{"formula": "wurtzite Al0.75Sc0.25N with Hf on 6.25% of the cation sites and compensating vacancies on 2.08% of the cation sites", "case": "(0001) film at -2% biaxial strain, one quasi-random Al32Sc12Hf3N48 cell, uniform polarization reversal through the layered hexagonal structure", "xc": "DFT-LDA", "remark": "the same calculation in r2SCAN+rVV10 missed its lab check; real films switch at far lower fields", "intrinsic coercive field from the path's steepest slope (forward) [MV/cm]": 25.1, "intrinsic coercive field from the path's steepest slope (backward) [MV/cm]": 24.8}
{"formula": "polar orthorhombic (Pca21) HfO2 with Ba on 3.12% of the cation sites and Mo on 3.12% of the cation sites", "case": "stress-free, one quasi-random Hf30BaMoO64 cell, uniform polarization reversal with the polar and spacer layers swapping roles", "xc": "GGA-PBEsol", "remark": "the same calculation in r2SCAN+rVV10 missed its lab check; real films switch at far lower fields", "intrinsic coercive field from the path's steepest slope (forward) [MV/cm]": 9.5, "intrinsic coercive field from the path's steepest slope (backward) [MV/cm]": 10.4}
{"formula": "ZrO₂:(Ge,Ti) in the polar Pca2₁ phase, on 3.12% and 3.12% of cation sites respectively", "case": "cell relaxed to zero stress, single Zr₃₀GeTiO₆₄ SQS, all units switched together via the tetragonal structure", "xc": "GGA-PBEsol", "remark": "the same calculation in r2SCAN+rVV10 missed its lab check; real films switch at far lower fields", "intrinsic coercive field from the path's steepest slope (forward) [MV/cm]": 7.4, "intrinsic coercive field from the path's steepest slope (backward) [MV/cm]": 8.1}
{"formula": "polar orthorhombic (Pca21) HfO₂ with Er on 6.25% of the cation sites and compensating vacancies on 1.56% of the O sites", "case": "(111) film, -2% biaxial strain, Hf₃₀Er₂O₆₃ SQS cell, homogeneous polarization switching with polar and spacer layers interchanged", "xc": "DFT-LDA", "remark": "the same calculation in r2SCAN+rVV10 missed its lab check; real films switch at far lower fields", "intrinsic coercive field from the path's steepest slope (forward) [MV/cm]": 11.5, "intrinsic coercive field from the path's steepest slope (backward) [MV/cm]": 9.9}
{"formula": "polar orthorhombic (Pca21) HfO₂ with Nd on 6.25% of the cation sites and compensating vacancies on 1.56% of the O sites", "case": "(001) film, -2% biaxial strain, Hf₃₀Nd₂O₆₃ SQS cell, homogeneous polarization switching with polar and spacer layers interchanged", "xc": "DFT-LDA", "remark": "the same calculation in r2SCAN+rVV10 missed its lab check; real films switch at far lower fields", "intrinsic coercive field from the path's steepest slope (forward) [MV/cm]": 14.5, "intrinsic coercive field from the path's steepest slope (backward) [MV/cm]": 6.7}
{"formula": "polar orthorhombic (Pca21) ZrO₂ with La on 6.25% of the cation sites and compensating vacancies on 1.56% of the O sites", "case": "film orientation (001), biaxial strain -2%, one Zr₃₀La₂O₆₃ SQS, switching path: uniform, via Pbcm, oxygen through the cation planes", "xc": "r2SCAN+rVV10", "remark": "this method missed its lab check; real films switch at far lower fields", "intrinsic coercive field from the path's steepest slope (forward) [MV/cm]": 15.3, "intrinsic coercive field from the path's steepest slope (backward) [MV/cm]": 13.3}
{"formula": "wurtzite Zn₀.₆₇Mg₀.₃₃O doped with 16.7% Ca on the cation sites", "case": "σ = 0, Zn₂₄Mg₁₆Ca₈O₄₈ SQS (one configuration), homogeneous P reversal, wurtzite → h-BN-like → inverted wurtzite", "xc": "r²SCAN", "remark": "the same calculation in r2SCAN+rVV10 missed its lab check; probably an upper bound; real films switch at far lower fields", "intrinsic coercive field from the path's steepest slope (forward) [MV/cm]": 8.0, "intrinsic coercive field from the path's steepest slope (backward) [MV/cm]": 8.7}
{"formula": "polar Pca21 HfO₂ containing 6.25 Y atoms per 100 cation sites and 1.56 compensating vacancies per 100 O sites (dopants successively filling adjacent cation sheets normal to [001])", "case": "zero stress, Hf₃₀Y₂O₆₃ supercell, homogeneous polarization switching via the tetragonal phase", "xc": "r²SCAN", "remark": "the same calculation in r2SCAN+rVV10 missed its lab check; real films switch at far lower fields", "intrinsic coercive field from the path's steepest slope (forward) [MV/cm]": 15.0, "intrinsic coercive field from the path's steepest slope (backward) [MV/cm]": 13.5}
{"formula": "polar orthorhombic (Pca21) HfO₂ with Tb on 6.25% of the cation sites and compensating vacancies on 1.56% of the O sites", "case": "fully relaxed, one Hf₃₀Tb₂O₆₃ SQS, uniform shift-across (SA) switching path through Pbcm, O passing through the cation planes", "xc": "GGA-PBEsol", "remark": "the same calculation in r2SCAN+rVV10 missed its lab check; real films switch at far lower fields", "intrinsic coercive field from the path's steepest slope (forward) [MV/cm]": 18.7, "intrinsic coercive field from the path's steepest slope (backward) [MV/cm]": 18.4}
{"formula": "AlN (wurtzite), Mg content 8.33% and Zr content 8.33% of cation sites", "case": "(0001) film, +3% biaxial strain, Al₄₀Mg₄Zr₄N₄₈ SQS cell, homogeneous polarization switching via the h-BN-like structure", "xc": "GGA-PBEsol", "remark": "the same calculation in r2SCAN+rVV10 missed its lab check; real films switch at far lower fields", "intrinsic coercive field from the path's steepest slope (forward) [MV/cm]": 13.0, "intrinsic coercive field from the path's steepest slope (backward) [MV/cm]": 13.0}
{"formula": "AlN (wurtzite), Ca content 16.7% and Si content 16.7% of cation sites", "case": "(0001) film, -1% biaxial strain, Al₃₂Ca₈Si₈N₄₈ SQS cell, homogeneous polarization switching via the h-BN-like structure", "xc": "DFT-LDA", "remark": "the same calculation in r2SCAN+rVV10 missed its lab check; real films switch at far lower fields", "intrinsic coercive field from the path's steepest slope (forward) [MV/cm]": 46.7, "intrinsic coercive field from the path's steepest slope (backward) [MV/cm]": 49.5}
{"formula": "Al₀.₇₅Sc₀.₂₅N (wurtzite), Ca content 4.17% and Si content 4.17% of cation sites", "case": "σ = 0, Al₃₂Sc₁₂Si₂Ca₂N₄₈ SQS (one configuration), homogeneous P reversal, wurtzite → h-BN-like → inverted wurtzite", "xc": "DFT-LDA", "remark": "the same calculation in r2SCAN+rVV10 missed its lab check; real films switch at far lower fields", "intrinsic coercive field from the path's steepest slope (forward) [MV/cm]": 14.9, "intrinsic coercive field from the path's steepest slope (backward) [MV/cm]": 12.9}